Relaxed structures from a DFT study of interstitial Be at the Sb core of the 90° Shockley partial in GaSb (F-43m)

They can include metastable forms and reference structures, such as a clean host or a free molecule. Learned potentials proposed many of the starting structures, and made any amorphous part.

The defect in the dipole's cell (BeGa288Sb288, charge -2), relaxed in r2SCAN:
577
Lattice="21.2393 -21.3152 0.0118 23.7565 21.3152 -0.032 0 0 17.3492" pbc="T T T"
Sb 22.121 -18.207 0.02
Ga 24.594 -17.304 0.016
Sb 16.966 -14.646 0.009
Sb 24.487 -14.648 0.009
Ga 19.476 -13.756 0.013
Ga 26.952 -13.71 0.001
Sb 11.877 -11.133 0.014
Sb 19.444 -11.094 0.009
Sb 26.92 -11.07 -0.003
Ga 21.955 -10.208 0.005
Sb 21.991 -7.55 0.007
Ga 16.983 -6.66 0
Ga 24.499 -6.652 0.002
Ga 31.92 -6.699 0.002
Ga 9.309 -6.628 0.012
Sb 9.221 -3.961 0.017
Sb 17.107 -3.997 -0.004
Sb 24.621 -3.997 0.008
Ga 34.444 -3.318 0.036
Ga 4.17 -3.101 0.016
Ga 19.66 -3.12 0.004
Ga 27.132 -3.088 -0.009
Sb 20.008 -0.473 0.005
Sb 41.409 -0.479 0.007
Ga 22.526 0.444 -0.002
Ga 38.931 0.46 -0.003
Sb 22.84 3.094 -0.003
Sb 38.334 3.066 0.003
Sb 15.506 3.231 -0.003
Ga 17.985 4.046 -0.003
Ga 25.364 3.999 -0.01
Ga 40.835 4.011 -0.01
Sb 18.061 6.677 -0.011
Sb 25.49 6.66 -0.009
Ga 35.613 7.474 -0.017
Ga 20.546 7.552 -0.01
Ga 28.01 7.552 -0.012
Sb 20.58 10.196 -0.015
Sb 28.057 10.215 -0.014
Ga 23.065 11.098 -0.016
Ga 30.575 11.101 -0.017
Sb 23.041 13.75 -0.022
Sb 30.558 13.77 -0.02
Ga 25.528 14.654 -0.017
Sb 25.436 17.31 -0.022
Ga 20.428 18.169 -0.018
Sb 3.826 -0.443 0.107
Ga 8.605 0.434 0.076
Ga 1.303 0.46 0.052
Sb 34.896 -0.724 0.278
Ga 14.937 0.672 0.345
Ga 12.652 0.664 1.346
Sb 37.467 -0.667 1.913
Sb 13.231 -3.872 2.002
Sb 11.867 3.156 2.022
Sb 30.625 -11.083 2.14
Ga 13.175 -6.564 2.092
Ga 38.003 -3.271 2.117
Ga 15.859 -3.057 2.143
Sb 31.028 -0.458 2.133
Ga 42.606 0.488 2.125
Ga 29.165 3.98 2.135
Ga 7.03 4.063 2.123
Ga 14.278 4.149 2.129
Sb 29.27 6.652 2.148
Ga 31.816 7.511 2.137
Ga 9.414 7.605 2.094
Sb 31.857 10.203 2.143
Sb 19.311 13.709 2.141
Ga 21.783 14.615 2.146
Sb 21.695 17.265 2.134
Ga 24.154 18.188 2.145
Sb 18.378 -18.197 2.188
Ga 20.872 -17.296 2.191
Sb 20.746 -14.645 2.181
Sb 28.188 -14.613 2.153
Ga 15.634 -13.825 2.177
Ga 23.241 -13.753 2.176
Sb 15.642 -11.131 2.17
Sb 23.203 -11.099 2.172
Ga 33.12 -10.257 2.156
Ga 10.619 -10.184 2.181
Ga 18.167 -10.225 2.18
Ga 25.694 -10.191 2.171
Sb 18.211 -7.55 2.187
Sb 33.108 -7.632 2.166
Sb 10.638 -7.482 2.174
Sb 25.727 -7.541 2.17
Ga 35.613 -6.874 2.18
Ga 20.742 -6.668 2.179
Ga 28.223 -6.648 2.159
Sb 35.594 -4.268 2.194
Sb 5.47 -3.968 2.194
Sb 20.869 -4.005 2.189
Sb 28.325 -3.996 2.164
Ga 23.4 -3.1 2.176
Ga 30.828 -3.115 2.17
Ga 7.976 -3.022 2.231
Sb 16.404 -0.44 2.242
Sb 23.7 -0.448 2.188
Ga 18.896 0.432 2.201
Ga 33.52 0.405 2.204
Ga 26.243 0.459 2.158
Sb 34.22 2.995 2.185
Sb 4.597 3.104 2.174
Sb 19.14 3.087 2.166
Sb 26.602 3.107 2.156
Ga 36.883 3.786 2.158
Ga 21.634 3.991 2.169
Sb 36.869 6.517 2.162
Sb 21.757 6.647 2.161
Sb 14.345 6.76 2.157
Ga 16.845 7.552 2.157
Ga 24.256 7.553 2.159
Sb 16.858 10.181 2.153
Sb 24.305 10.213 2.157
Ga 19.337 11.067 2.151
Ga 26.809 11.114 2.156
Sb 26.795 13.777 2.156
Ga 29.302 14.682 2.157
Sb 23.846 20.851 2.164
Ga 5.11 0.463 2.265
Sb 7.696 -0.356 2.42
Sb 12.668 -0.385 3.873
Ga 12.085 -2.982 4.225
Be 36.825 -0.266 4.236
Ga 10.668 4.115 4.221
Sb 10.653 6.743 4.245
Sb 16.945 -14.68 4.347
Sb 24.485 -14.647 4.345
Ga 19.463 -13.781 4.349
Ga 26.963 -13.746 4.336
Sb 11.874 -11.133 4.346
Sb 19.437 -11.118 4.343
Sb 26.921 -11.096 4.335
Ga 14.382 -10.184 4.328
Ga 21.949 -10.223 4.341
Ga 29.404 -10.205 4.317
Sb 21.992 -7.564 4.34
Sb 29.414 -7.566 4.329
Sb 14.409 -7.486 4.302
Ga 24.498 -6.653 4.338
Ga 31.905 -6.724 4.334
Sb 31.942 -4.088 4.344
Sb 39.245 -4.101 4.298
Sb 24.625 -3.998 4.339
Ga 34.431 -3.305 4.35
Ga 27.134 -3.091 4.335
Sb 41.473 -0.524 4.276
Sb 27.421 -0.44 4.342
Sb 38.292 3.003 4.349
Sb 15.426 3.098 4.274
Sb 22.85 3.095 4.337
Sb 30.373 3.102 4.335
Sb 8.204 3.23 4.325
Ga 17.918 3.968 4.327
Ga 25.374 4.005 4.328
Ga 40.817 3.974 4.327
Sb 18.035 6.619 4.321
Sb 33.05 6.619 4.33
Sb 25.504 6.669 4.325
Ga 20.522 7.524 4.329
Ga 35.599 7.476 4.324
Ga 13.127 7.606 4.326
Ga 28.027 7.565 4.318
Sb 13.121 10.227 4.325
Sb 20.562 10.177 4.323
Sb 28.083 10.237 4.319
Ga 15.629 11.022 4.33
Ga 23.049 11.082 4.326
Ga 30.607 11.142 4.311
Sb 15.616 13.642 4.339
Sb 23.023 13.738 4.324
Sb 30.625 13.83 4.315
Ga 18.071 14.572 4.308
Ga 25.51 14.637 4.322
Sb 25.405 17.293 4.321
Ga 20.454 18.121 4.31
Sb 22.128 -18.204 4.359
Ga 24.604 -17.298 4.355
Ga 16.954 -6.625 4.354
Ga 9.394 -6.511 4.351
Sb 17.045 -3.951 4.365
Sb 9.423 -3.799 4.357
Ga 4.131 -3.117 4.352
Ga 19.619 -3.101 4.353
Sb 34.529 -0.664 4.369
Sb 3.776 -0.457 4.363
Sb 19.96 -0.452 4.433
Ga 15.152 0.424 4.393
Ga 22.5 0.445 4.379
Ga 1.266 0.459 4.358
Ga 29.943 0.464 4.351
Ga 32.964 3.941 4.351
Ga 39.076 0.451 4.585
Ga 8.807 0.667 4.691
Ga 11.083 0.656 5.698
Sb 11.816 3.148 6.37
Ga 9.427 7.589 6.434
Sb 18.352 -18.231 6.529
Ga 20.849 -17.318 6.526
Sb 20.734 -14.66 6.521
Sb 28.188 -14.604 6.519
Ga 15.624 -13.831 6.511
Ga 23.232 -13.764 6.515
Sb 15.64 -11.138 6.492
Sb 23.196 -11.106 6.512
Sb 30.635 -11.09 6.479
Ga 10.618 -10.187 6.514
Ga 18.165 -10.238 6.508
Ga 25.688 -10.196 6.5
Ga 33.121 -10.23 6.5
Sb 18.219 -7.567 6.503
Sb 33.118 -7.606 6.504
Sb 10.636 -7.487 6.518
Sb 25.72 -7.544 6.507
Ga 35.613 -6.799 6.505
Ga 20.746 -6.678 6.507
Ga 13.17 -6.568 6.491
Ga 28.217 -6.647 6.5
Sb 35.619 -4.183 6.523
Sb 5.444 -4.007 6.506
Sb 20.877 -4.018 6.505
Sb 28.318 -3.996 6.509
Sb 13.22 -3.874 6.481
Ga 38.067 -3.253 6.487
Ga 7.937 -3.054 6.505
Ga 23.407 -3.11 6.509
Ga 30.816 -3.112 6.517
Sb 23.731 -0.459 6.521
Sb 31.092 -0.463 6.539
Ga 42.536 0.433 6.524
Ga 26.238 0.47 6.512
Sb 34.205 2.973 6.512
Sb 4.597 3.117 6.513
Sb 19.114 3.079 6.505
Sb 26.59 3.117 6.506
Ga 36.846 3.789 6.51
Ga 14.3 4.01 6.46
Ga 21.625 3.976 6.502
Ga 29.137 4.009 6.508
Ga 7.041 4.076 6.52
Sb 36.859 6.518 6.489
Sb 21.752 6.638 6.498
Sb 14.325 6.659 6.477
Sb 29.259 6.674 6.498
Ga 16.821 7.505 6.488
Ga 24.256 7.539 6.496
Ga 31.796 7.55 6.494
Sb 16.855 10.139 6.49
Sb 24.302 10.199 6.493
Sb 31.848 10.228 6.49
Ga 19.327 11.062 6.49
Ga 26.806 11.094 6.491
Sb 19.302 13.711 6.49
Sb 26.783 13.755 6.487
Ga 21.775 14.623 6.495
Ga 29.288 14.649 6.481
Sb 21.683 17.279 6.504
Ga 24.15 18.199 6.494
Sb 23.848 20.862 6.514
Ga 15.812 -3.016 6.558
Sb 37.704 -0.643 6.551
Sb 7.355 -0.436 6.609
Ga 33.643 0.327 6.633
Ga 18.664 0.438 6.595
Ga 4.881 0.457 6.56
Sb 16.061 -0.354 6.744
Sb 11.078 -0.414 8.203
Ga 29.41 -10.193 8.646
Sb 14.444 -7.537 8.636
Ga 11.719 -3.01 8.55
Ga 10.682 4.096 8.557
Sb 10.643 6.723 8.603
Ga 13.125 7.574 8.64
Sb 13.119 10.202 8.646
Sb 15.607 13.633 8.648
Sb 22.123 -18.211 8.695
Ga 24.595 -17.305 8.689
Sb 16.941 -14.676 8.682
Sb 24.487 -14.649 8.683
Ga 19.455 -13.773 8.686
Ga 26.952 -13.71 8.674
Sb 11.873 -11.131 8.684
Sb 19.433 -11.108 8.683
Sb 26.92 -11.07 8.671
Ga 14.393 -10.22 8.663
Ga 21.945 -10.216 8.68
Sb 21.985 -7.557 8.683
Sb 29.429 -7.553 8.662
Ga 16.981 -6.662 8.674
Ga 24.494 -6.655 8.68
Ga 31.921 -6.696 8.671
Ga 9.309 -6.629 8.686
Sb 31.984 -4.06 8.671
Sb 39.232 -4.107 8.69
Sb 9.222 -3.962 8.692
Sb 17.107 -3.999 8.67
Sb 24.614 -3.998 8.686
Ga 34.458 -3.197 8.683
Ga 4.167 -3.105 8.691
Ga 19.66 -3.121 8.68
Ga 27.125 -3.091 8.681
Sb 34.928 -0.614 8.717
Sb 20.012 -0.473 8.684
Sb 41.303 -0.49 8.676
Sb 27.397 -0.438 8.695
Ga 22.532 0.443 8.685
Ga 1.29 0.453 8.733
Ga 29.911 0.464 8.699
Sb 38.269 3.031 8.671
Sb 8.266 3.111 8.658
Sb 22.842 3.093 8.677
Sb 30.374 3.1 8.678
Sb 15.509 3.232 8.672
Ga 17.989 4.046 8.672
Ga 25.366 3.998 8.683
Ga 32.969 3.95 8.671
Ga 40.79 3.974 8.659
Sb 33.047 6.627 8.664
Sb 18.063 6.677 8.666
Sb 25.493 6.658 8.673
Ga 28.014 7.547 8.678
Ga 35.599 7.477 8.66
Ga 20.547 7.558 8.664
Sb 20.576 10.204 8.662
Sb 28.058 10.211 8.668
Ga 15.622 11.012 8.651
Ga 23.064 11.098 8.661
Ga 30.576 11.096 8.67
Sb 23.037 13.751 8.661
Sb 30.558 13.766 8.661
Ga 18.06 14.57 8.665
Ga 25.526 14.65 8.659
Sb 25.431 17.306 8.658
Ga 20.421 18.174 8.668
Sb 3.817 -0.447 8.781
Ga 8.608 0.432 8.752
Ga 38.75 0.404 8.805
Ga 14.94 0.673 9.018
Ga 12.655 0.665 10.018
Sb 13.232 -3.872 10.675
Ga 33.581 0.375 10.732
Sb 11.869 3.156 10.697
Sb 20.741 -14.65 10.85
Sb 28.188 -14.612 10.826
Ga 23.236 -13.756 10.846
Sb 15.644 -11.129 10.842
Sb 23.202 -11.101 10.845
Sb 30.625 -11.082 10.813
Ga 33.12 -10.254 10.829
Ga 25.693 -10.192 10.845
Sb 33.111 -7.63 10.834
Sb 10.639 -7.482 10.848
Sb 25.729 -7.541 10.845
Ga 35.612 -6.859 10.83
Ga 13.175 -6.563 10.765
Ga 28.226 -6.647 10.834
Sb 35.595 -4.258 10.816
Sb 28.333 -3.995 10.843
Ga 15.859 -3.057 10.817
Ga 30.837 -3.114 10.837
Ga 42.544 0.454 10.81
Sb 34.231 2.988 10.821
Sb 4.597 3.103 10.847
Sb 19.139 3.088 10.843
Ga 36.88 3.812 10.843
Ga 21.634 3.991 10.848
Ga 7.03 4.063 10.796
Ga 14.279 4.15 10.803
Sb 36.866 6.532 10.83
Sb 21.757 6.648 10.835
Sb 29.271 6.653 10.85
Sb 14.346 6.76 10.833
Ga 9.414 7.606 10.767
Ga 16.845 7.553 10.834
Ga 24.256 7.554 10.839
Sb 16.858 10.182 10.832
Sb 24.305 10.213 10.834
Sb 31.857 10.204 10.839
Ga 19.335 11.073 10.833
Ga 26.809 11.115 10.835
Sb 19.306 13.715 10.835
Sb 26.794 13.778 10.832
Ga 21.774 14.628 10.826
Ga 29.302 14.682 10.834
Sb 21.679 17.279 10.827
Ga 24.142 18.191 10.82
Sb 23.809 20.85 10.826
Sb 18.365 -18.213 10.85
Ga 20.855 -17.304 10.855
Ga 15.632 -13.822 10.854
Ga 10.62 -10.184 10.857
Ga 18.167 -10.223 10.854
Sb 18.212 -7.548 10.861
Ga 20.742 -6.667 10.855
Sb 5.47 -3.968 10.869
Sb 20.87 -4.004 10.866
Ga 37.996 -3.236 10.862
Ga 23.4 -3.099 10.859
Ga 7.976 -3.023 10.905
Sb 31.075 -0.462 10.87
Sb 16.404 -0.439 10.916
Sb 23.697 -0.447 10.885
Ga 18.895 0.432 10.878
Ga 5.107 0.462 10.936
Ga 26.238 0.46 10.89
Sb 26.602 3.107 10.856
Ga 29.166 3.981 10.874
Ga 31.817 7.513 10.86
Sb 37.476 -0.641 10.961
Sb 7.694 -0.357 11.093
Sb 12.667 -0.385 12.546
Sb 34.868 -0.699 12.755
Ga 12.085 -2.982 12.899
Sb 15.424 3.098 12.949
Ga 10.668 4.118 12.895
Sb 10.653 6.746 12.919
Sb 22.12 -18.203 13.025
Ga 24.598 -17.298 13.025
Sb 16.965 -14.666 13.014
Sb 24.483 -14.646 13.016
Ga 19.473 -13.768 13.018
Ga 26.962 -13.743 13.009
Sb 11.877 -11.127 13.022
Sb 19.447 -11.107 13.015
Sb 26.925 -11.093 13.008
Ga 14.387 -10.177 13
Ga 21.956 -10.215 13.014
Ga 29.408 -10.199 12.989
Sb 22 -7.557 13.015
Sb 29.427 -7.56 13.001
Sb 14.41 -7.481 12.975
Ga 31.918 -6.702 12.999
Ga 16.956 -6.621 13.027
Ga 24.505 -6.648 13.013
Ga 9.396 -6.511 13.027
Sb 31.946 -4.067 13.022
Sb 39.235 -4.082 13.026
Sb 24.635 -3.995 13.015
Sb 17.045 -3.948 13.04
Sb 9.424 -3.799 13.031
Ga 34.444 -3.292 12.97
Ga 4.129 -3.112 13.023
Ga 19.619 -3.099 13.029
Ga 27.145 -3.086 13.018
Sb 3.766 -0.453 13.029
Sb 41.401 -0.469 12.985
Sb 27.485 -0.445 13.038
Ga 38.884 0.394 12.953
Ga 1.251 0.458 13.016
Sb 30.422 3.048 13.037
Sb 38.321 3.031 12.988
Sb 22.847 3.096 13.017
Sb 8.203 3.232 12.999
Ga 33.035 3.856 13.035
Ga 17.914 3.969 13.003
Ga 25.371 4.007 13.018
Ga 40.814 3.988 12.982
Sb 18.033 6.621 12.998
Sb 33.081 6.566 13.029
Sb 25.502 6.671 13.006
Ga 20.52 7.521 13.003
Ga 35.613 7.485 13
Ga 13.127 7.612 13
Ga 28.023 7.572 13.007
Sb 13.121 10.233 12.999
Sb 20.563 10.172 12.997
Sb 28.083 10.242 13
Ga 15.625 11.041 13.003
Ga 23.047 11.086 13
Ga 30.608 11.148 12.998
Sb 15.611 13.664 13.003
Sb 23.021 13.743 12.996
Sb 30.625 13.834 12.994
Ga 18.068 14.592 13.006
Ga 25.508 14.643 12.995
Sb 25.404 17.299 12.993
Ga 20.433 18.186 12.99
Sb 19.953 -0.45 13.112
Ga 15.15 0.424 13.067
Ga 22.489 0.447 13.065
Ga 30.055 0.383 13.158
Ga 8.806 0.669 13.363
Ga 11.082 0.657 14.371
Sb 11.815 3.149 15.044
Ga 14.299 4.012 15.135
Ga 9.428 7.594 15.108
Sb 18.357 -18.211 15.194
Ga 20.852 -17.308 15.196
Sb 20.741 -14.65 15.192
Sb 28.188 -14.601 15.192
Ga 15.682 -13.772 15.179
Ga 23.237 -13.759 15.189
Sb 15.666 -11.096 15.165
Sb 23.201 -11.101 15.185
Sb 30.637 -11.084 15.152
Ga 10.621 -10.189 15.191
Ga 18.188 -10.212 15.181
Ga 25.692 -10.193 15.174
Ga 33.123 -10.217 15.174
Sb 33.121 -7.59 15.176
Sb 10.637 -7.488 15.194
Sb 18.231 -7.548 15.177
Sb 25.729 -7.542 15.181
Ga 35.617 -6.779 15.176
Ga 20.757 -6.666 15.181
Ga 13.17 -6.568 15.166
Ga 28.226 -6.646 15.172
Sb 35.597 -4.156 15.175
Sb 5.444 -3.999 15.178
Sb 20.884 -4.01 15.179
Sb 28.336 -4.001 15.181
Sb 13.219 -3.874 15.156
Ga 7.938 -3.051 15.178
Ga 23.414 -3.104 15.181
Ga 37.999 -3.139 15.169
Ga 15.81 -3.016 15.233
Ga 30.807 -3.032 15.177
Sb 23.74 -0.456 15.194
Sb 31.496 -0.496 15.192
Sb 37.811 -0.47 15.177
Ga 35.231 0.375 15.184
Ga 4.877 0.459 15.228
Ga 26.253 0.461 15.179
Ga 42.564 0.457 15.17
Sb 34.474 2.978 15.179
Sb 4.593 3.12 15.185
Sb 19.108 3.078 15.18
Sb 26.609 3.111 15.179
Ga 36.996 3.924 15.161
Ga 21.617 3.976 15.176
Ga 29.168 3.999 15.175
Ga 7.038 4.079 15.194
Sb 21.749 6.636 15.172
Sb 36.932 6.607 15.165
Sb 14.323 6.662 15.152
Sb 29.268 6.666 15.172
Ga 16.817 7.513 15.163
Ga 24.249 7.543 15.17
Ga 31.811 7.529 15.166
Sb 16.849 10.15 15.164
Sb 24.3 10.202 15.165
Sb 31.856 10.214 15.165
Ga 19.329 11.051 15.165
Ga 26.802 11.102 15.165
Sb 19.311 13.696 15.16
Sb 26.782 13.762 15.16
Ga 21.775 14.633 15.165
Ga 29.286 14.658 15.155
Sb 21.683 17.289 15.161
Ga 24.149 18.204 15.166
Sb 23.858 20.869 15.186
Sb 7.353 -0.433 15.28
Ga 18.654 0.438 15.271
Sb 16.054 -0.355 15.42
Sb 11.076 -0.413 16.877
Ga 11.718 -3.009 17.225
Ga 30.013 0.387 17.192
Ga 10.681 4.098 17.232
Ga 14.397 -10.217 17.339
Ga 29.41 -10.196 17.322
Sb 29.429 -7.557 17.338
Sb 14.445 -7.535 17.312
Sb 31.942 -4.065 17.337
Sb 39.236 -4.104 17.302
Sb 27.454 -0.444 17.334
Sb 30.415 3.049 17.318
Sb 8.264 3.114 17.332
Ga 33.029 3.863 17.308
Sb 33.077 6.57 17.312
Sb 10.643 6.726 17.277
Ga 13.125 7.579 17.315
Sb 13.119 10.209 17.32
Ga 15.62 11.027 17.326
Sb 15.605 13.654 17.326
Ga 18.067 14.569 17.319
